Computed values

[PBEsol] adsorbed Ir monomer on Cu(100) stretched biaxially by 3% (remark: not checked against measurements): Ed (hopping, easiest direction) = 1.266 eV, adatom–substrate atom exchange barrier = 0.365 eV
[RPBE] single Rh_ad on Mo(110) + 0.5 ML O (2×1 adlayer in 3-fold hollows) (remark: the same calculation in r2SCAN+rVV10 missed its lab check on barriers; the adatom is metastable, as it's lower once it enters or rearranges the surface): Ed (hopping, easiest direction) = 0.778 eV, second-lowest directional hopping barrier for surface diffusion = 1.282 eV
[RPBE] isolated Ru adatom on a monolayer of Pt grown pseudomorphically on Ru(0001) (remark: not checked against measurements; the added element's arrangement is assumed): Ed (hopping, easiest direction) = 0.134 eV
[PBEsol] adsorbed Mo monomer on a pseudomorphic Ru double layer on Rh(111) (remark: not checked against measurements; the added element's arrangement is assumed): Ed (hopping, easiest direction) = 0.607 eV
[r2SCAN+rVV10] isolated P adatom on Ir(111) (remark: this method missed its lab check on barriers): Ed (hopping, easiest direction) = 0.554 eV
[RPBE] single Ru adatom on Ta(110) with Ni in a quarter of its top layer (remark: not checked against measurements; the added element's arrangement is assumed): Ed (hopping, easiest direction) = 0.947 eV, adatom–substrate atom exchange barrier = 0.258 eV
[RPBE] a single Ru adatom on W(110) with Sn in a quarter of its top layer (remark: not checked against measurements; the added element's arrangement is assumed): Ed (hopping, easiest direction) = 1.369 eV, adatom–substrate atom exchange barrier = 1.519 eV
[PBEsol] single Y adatom supported on a MoS2 monolayer sheet (remark: the same calculation in r2SCAN+rVV10 missed its lab check on barriers): Ed (hopping, easiest direction) = 0.351 eV
[r2SCAN+rVV10] a single Zr adatom on Co(0001) (remark: this method missed its lab check on barriers): Ed (hopping, easiest direction) = 0.147 eV
[r2SCAN+rVV10] Nb self-adatom on Nb(110) (remark: this method missed its lab check on barriers; functionals disagree on its spin): Ed (hopping, easiest direction) = 0.296 eV
[RPBE] a single Ag adatom on Ag(100) (remark: the same calculation in r2SCAN+rVV10 missed its lab check on barriers): Ed (hopping, easiest direction) = 0.398 eV, adatom–substrate atom exchange barrier = 0.532 eV
[rev-vdW-DF2] one adsorbed Rh atom on the bare (110) surface of InP (remark: the same calculation in r2SCAN+rVV10 missed its lab check on barriers; it lies within the top layers, so is no ordinary adatom): Ed (hopping, easiest direction) = 0.482 eV, second-lowest directional hopping barrier for surface diffusion = 1.476 eV
[rev-vdW-DF2] a single Ni adatom on TiN(111), with a full layer of NH in the places of the next N (remark: the same calculation in r2SCAN+rVV10 missed its lab check on barriers; an idealized termination): Ed (hopping, easiest direction) = 1.209 eV
[RPBE] Pd self-adatom on Pd(100) (remark: the same calculation in r2SCAN+rVV10 missed its lab check on barriers; the slab's magnetism may be an artefact): Ed (hopping, easiest direction) = 0.659 eV, adatom–substrate atom exchange barrier = 0.843 eV
[rev-vdW-DF2] single Si atom adsorbed on graphene (remark: the same calculation in r2SCAN+rVV10 missed its lab check on barriers): Ed (hopping, easiest direction) = 0.065 eV
[rev-vdW-DF2] single Co adatom on 4H-SiC(0001), with one H on each top Si atom (remark: the same calculation in r2SCAN+rVV10 missed its lab check on barriers): Ed (hopping, easiest direction) = 0.654 eV
[rev-vdW-DF2] individual Cl adatom on a bare (100)-oriented cubic TaN substrate with structural distortion (remark: the same calculation in r2SCAN+rVV10 missed its lab check on barriers; a soft, vacancy-free slab, unlike the real crystal): Ed (hopping, easiest direction) = 0.333 eV
[rev-vdW-DF2] one adsorbed Ir atom on the bare (10-10) surface of AlN (remark: the same calculation in r2SCAN+rVV10 missed its lab check on barriers; assumes that the spin changes freely along the path): Ed (hopping, easiest direction) = 0.391 eV, second-lowest directional hopping barrier for surface diffusion = 1.568 eV